Formula & Symmetry & Case & Method & Remark & Result \\
\hline
rock salt HfN & - & +0.5% biaxial strain in the (001) plane & DFT-LDA & - & electronic density of states near the Fermi level (within about 0.2 eV) 0.296 states/eV per atom; ⟨vF⟩ 11.10 10⁵ m/s; ΔE vs. the undeformed cell 1.250 meV/atom; mean in-plane normal stress in the tension-positive convention 3.723 GPa \\
RuPt & P4/mmm, #123 & -1.6% biaxial strain in the (001) plane & WC & - & calculated Eg 0.0 eV \\
Y2CoAl8 & P4/mmm, #123 & at 15 GPa & rSCAN & - & electronic density of states near the Fermi level (within about 0.4 eV) 0.269 states/eV per atom \\
NbWMo2S8 & Pmm2, #25 & -3% uniaxial strain along [010], other dimensions held & rev-vdW-DF2 & - & electronic density of states near the Fermi level (within about 0.4 eV) 0.239 states/eV per atom; ΔE vs. the undeformed cell 4.180 meV/atom; applied uniaxial stress (σ > 0 for tension) -2.385 GPa \\
Ba3SnO4 & - & 2D slab, +2% uniaxial strain along a shortest lattice vector & HSE06@PBE & doubtful & E_vac − E_VBM 4.2 eV \\
1T-PdTe2 & - & at 6 GPa & BLYP & without LO-TO splitting & ω_max(Γ) 176 cm-1 \\
Fe3Co2Mn & P4/mmm, #123 & - & GGA-PBEsol & - & magnetic moment 2.0 μB per atom \\
TiVO4 & P21/c & - & HSE06 hybrid DFT & - & largest atomic spin magnetic moment 0.992 μ_B \\